Task: estimate the DFT (r2SCAN) result for the 180° domain boundary on (11-20) in wurtzite AgI (armchair inversion domain wall, biaxial strain of -3% normal to the polar axis) (remark: not checked against measurements).
Answer: domain-to-domain polarization change, ΔP 48.8 μC/cm²